triclinic In₂SiS₂Se (P1̄), isolated sheet, 1L nanosheet by r²SCAN+rVV10 => E_form -0.5 eV per atom
orthorhombic CdSn₂TeS₂ (Cmcm) by r²SCAN+SOC => E_form -0.4 eV per atom
monoclinic Rh-Pt compound Rh₃Pt₇ (C2/m) by SOGGA (remark: doubtful: it includes the strain energy of another functional's geometry) => E_form 0.0 eV per atom
In2Ga2S3Se (Cm), sheet, 1 layer by DFT-LDA => E_form -0.6 eV per atom
Pb4S3Se (P21/m) by MS0 (remark: doubtful: it includes the strain energy of another functional's geometry) => E_form -0.5 eV per atom
Ta2VRu5 (Pbam) by HSE06 hybrid DFT (remark: doubtful: it includes the strain energy of another functional's geometry) => E_form -0.5 eV per atom
Mg4Zn3O7 (R3m) by MACE-MPA-0 (machine-learned potential) => E_form -2.2 eV per atom
Al2PAs (I-42d) by DFT-LDA (remark: doubtful: it includes the strain energy of another functional's geometry) => E_form -0.5 eV per atom
tetragonal ordered Ta₀.₃₇₅Nb₀.₆₂₅ (P4/mmm) by HSE06 hybrid DFT (remark: doubtful: it includes the strain energy of another functional's geometry) => E_form 0.0 eV per atom
tetragonal ordered Cd₀.₈Zn₀.₂Se₀.₂Te₀.₈ (I4̄m2) by DFT (PBEsol) => E_form -0.4 eV per atom
cubic Ba-Au-Bi compound BaAu₄Bi (F4̄3m) by MACE-MPA-0 (machine-learned potential) => E_form -0.4 eV per atom
triclinic beryllium cadmium mercury sulfide BeCdHg₃S₅ (P1) by HSE06 hybrid DFT => E_form -0.5 eV per atom
tetragonal silver thallium indium sulfide Ag₂TlInS₄ (I4̄) by SCAN (remark: doubtful: it includes the strain energy of another functional's geometry) => E_form -0.4 eV per atom
AuInTe2 (Pccm), sheet, 1 layer by PET-OMat-S+D3(BJ) (machine-learned potential) => E_form 0.0 eV per atom
monoclinic ordered Sn₀.₅Ge₀.₄Si₀.₁ (Cm) by r²SCAN+D3(BJ)-ATM (remark: doubtful: it includes the strain energy of another functional's geometry) => E_form 0.1 eV per atom
tetragonal Ti-Ag-Pd-Zn compound Ti₈AgPdZn₂ (I4/mmm) by r²SCAN+D3(BJ) => E_form -0.2 eV per atom
Ca6Sn2O (Fm-3m) by r2SCAN meta-GGA => E_form -1.2 eV per atom
monoclinic tantalum nickel sulfide TaNi₂S₃ (P2₁/m), isolated sheet, 1L nanosheet by HSE06+D3(BJ) (remark: doubtful: it includes the strain energy of another functional's geometry) => E_form -0.6 eV per atom
tetragonal Ta-Co-Ni compound TaCo₂Ni (I4̄m2) by r2SCAN meta-GGA => E_form -0.2 eV per atom
triclinic MgGeF₄ (P1) by HSE06 hybrid DFT (remark: doubtful: it includes the strain energy of another functional's geometry) => E_form -2.9 eV per atom
YZr2Ga (Cmcm) by DFT (PBEsol) => E_form -0.4 eV per atom
monoclinic TaO₂ (tantalum(IV) oxide) (P2₁/c) by DFT (PBEsol) => E_form -2.7 eV per atom
Hg2Zn3S2Te3 (Imm2) by PET-OMat-S+D3(BJ) (machine-learned potential) => E_form -0.4 eV per atom
hexagonal La-Rh-Ga compound La₃Rh₂Ga₃ (P6̄2m) by r2SCAN meta-GGA (remark: doubtful: this method may have relaxed the cell to another structure than the given one) => E_form -0.7 eV per atom
Sr2CuS2O (Immm) by MACE-MPA-0 (machine-learned potential) => E_form -1.6 eV per atom
tetragonal YLaSbO₄I (I4/mmm) by HSE06 hybrid DFT => E_form -2.7 eV per atom
BeZnS2 (Pmn21) by SCAN (remark: doubtful: it includes the strain energy of another functional's geometry) => E_form -1.1 eV per atom
monoclinic thallium zirconium bromide Tl₂ZrBr₆ (C2/m) by r2SCAN meta-GGA => E_form -1.5 eV per atom
monoclinic CoCu₂GeO₅ (C2/m) by r2SCAN meta-GGA => E_form -1.2 eV per atom
tetragonal TcCs₂FCl₅ (I4mm) by r²SCAN+SOC => E_form -1.7 eV per atom
tetragonal Ba-Mg-Au-Ag compound BaMg₂AuAg (I4mm) by DFT-LDA (remark: doubtful: it includes the strain energy of another functional's geometry) => E_form -0.4 eV per atom
trigonal barium strontium iron oxide Ba₂SrFe₃O₉ (P3̄m1) by r²SCAN+rVV10 (remark: doubtful: it includes the strain energy of another functional's geometry) => E_form -2.3 eV per atom